| compound | space group | case | theory | remark | result |
|---|---|---|---|---|---|
| N vacancy near the interface of a SiO2 layer on the polar faces of GaN | - | 3.2 Å into the GaN from interface 2 (N-face (000-1) GaN against SiO2), site bonded to 4 Ga | TASK | one site in one model; not converged with the cell's size; the same calculation in HSE06 missed its lab check | E_t − E_v (+3/+1), GaN 0.50 eV |
| reaction Rh(EtCp)(chd)* → Rh(EtCp)* + chd* on Rh(211) precovered with 1.1 (EtCp) per nm² | - | 1.78 nm² cell, chd: 1,3-cyclohexadiene | RPBE//rev-vdW-DF2 | DFT didn't follow the whole path | E_a,app (from the gas-phase reactant) 0.19 eV; difference in gas-referenced transition-state energy between the covered and clean surfaces (covered − clean) 0.60 eV |
| RuCp2 adsorbed on TiN(111), with a full layer of F in the places of the next N | - | coverage 1.08 per nm², intact | vdW-DF2 | not checked against measurements; an idealized termination | E_slab+ads − E_slab − E_ads,free -0.45 eV |
| Sb-doped Si3Ge (P-4m2, 1.04% of Si sites substituted, 3.8×10²⁰ cm⁻³) | - | ordered alloy host, neutral dopants in a periodic supercell, site with 2 Si and 2 Ge neighbors, lattice fixed at undoped r2SCAN values, C_2v site, without spin-orbit coupling | HSE06 on r2SCAN geometries | not checked against measurements | calculated host E_g without dopants 0.905 eV |
| an intermediate of the gas-phase ligand exchange RuCl4 + AlI3 → RuCl3I + AlClI2 | - | singlet, with both the old and the new bonds | PBE0-D3(BJ)//ωB97X-D3(BJ) | not checked against measurements; a ground state's spin is unsure; spin-contaminated | relative enthalpy at 298 K (vs. separated reactants) -105.5 kJ/mol |
| MgZn3Se4 | P-43m, cubic | Si substituting for Zn, atomically ordered alloy, growth limit most favourable to defect formation, silicon and zinc chemical potentials of 0 and -0.85 eV, respectively, measured from the elements | r2SCAN with HSE06 band edges | not checked against measurements | defect formation energy at the valence band maximum (q = +2) -1.42 eV; defect formation energy at the valence band maximum (q = 0) 2.19 eV; defect formation energy at the valence band maximum (q = -1) 5.13 eV; defect formation energy at the valence band maximum (q = -2) 8.09 eV |
| Al-site-doped AlN (P63mc, [Ge]/([Ge]+[Al]) = 6.25%, N_Ge = 3.0×10²¹ cm⁻³) | - | non-SOC calculation, ordered array of neutral impurities, host at its undoped r2SCAN lattice constants | TASK on r2SCAN geometries | not checked against measurements; its carriers are neither clearly free nor bound | doped-to-undoped conduction band velocity ratio at the filling level for one electron per dopant, corrected for supercell band folding 1.01; unfolded conduction-band spectral weight at the Fermi level expected for one electron per dopant 77 %; Ge-projected weight of the conduction band at the E_F expected for one electron per dopant 32 %; conduction-band character from the original atom on the dopant site before substitution, at the one-electron-per-dopant Fermi level 5.7 % |
| SiH2Cl adsorbed on a Ni/Si-terminated NiSi(111) slab already carrying 1.9 dmap per nm² | - | 1.54 nm² cell, dmap: 1-dimethylamino-2-propoxide | r2SCAN+rVV10//rev-vdW-DF2 | the same calculation in rev-vdW-DF2 missed its lab check on clean surfaces; the layer has a lower arrangement that the search missed; the clean surface's cell may differ in width | shift in adsorption energy vs. the clean surface (positive if weaker) 0.09 eV |
| the reaction Mo(PhEt)2* → Mo(PhEt)* + PhEt* on Mo(321) precovered with 0.6 PhEt per nm² | - | 1.67 nm² cell, PhEt: ethylbenzene | RPBE//rev-vdW-DF2 | an adsorbate's ring lies on the surface, and has nearly left its metal | activation energy from the adsorbed reactant 0.51 eV |
| alpha-Al2O3 | R-3c | interstitial W, charge +2, spin 1, about S6 symmetry, nucleus: W with 6 O at 2.08 Å and 2 Al at 2.31 Å, part of the defect and with the most spin | r2SCAN on HSE06 geometries | transition-metal guests' couplings missed their lab check; the orbital term is left out, and may be large; the isotropic part lacks core polarization; in a test radical the isotropic part was over 25% off the all-electron value | anisotropic ¹⁸³W hyperfine coupling constant b (A∥ = a + 2b) -8.89 MHz |
| MoF6 adsorbate on a clean bixbyite In2O3(111) slab | - | 0.56 intact molecules per nm² | RPBE-D3//r2SCAN+rVV10 | not checked against measurements; partly dissociated, with a bond stretched by over 18%; at best metastable, as a reacted form is lower in r2SCAN+rVV10; a bond of the surface opens | E_slab+ads − E_slab − E_ads,free -1.17 eV |
| a-In–Ga–Zn–O with cation ratio In:Ga:Zn = 1:1:4 | - | O atom (of those within 4 Å) whose 1s level changes most at an O vacancy holding one H (charge +1) | HSE06 ΔSCF on r2SCAN geometries | not checked against measurements; a learned potential made the glass; some sites include a lasting rearrangement of the glass | 1σ spread of the O 1s core-level binding-energy shift over 18 sites 0.46 eV |